Simulation summary

Zr3Se (P42/n), (111) surface
functional: DFT (r2SCAN)
E_vac − E_F: 3.46 eV

Ho2InGe2 (P4/mbm), (100) surface
functional: DFT (r2SCAN)
E_vac − E_F: 3.86 eV

kagome metal CsTi3Bi5(0001) slab
functional: r2SCAN+rVV10
E_vac − E_F: 2.40 eV

CaGa2Si2(0001) slab (P-3m1, no. 164)
functional: DFT (r2SCAN)
E_vac − E_F: 4.76 eV

Hf2TiTa5Au2(001) slab (Pmma, no. 51)
functional: DFT (r2SCAN)
E_vac − E_F: 4.63 eV

LaNi2As2(100) slab (Pnma, no. 62), NSP calculation
functional: DFT (r2SCAN)
E_vac − E_F: 2.83 eV

ZrTi8O6 (P2/m), (11-3) surface
functional: DFT (r2SCAN)
E_vac − E_F: 3.36 eV

RhPt4(231) slab (I4/m, no. 87)
functional: DFT (r2SCAN)
E_vac − E_F: 5.32 eV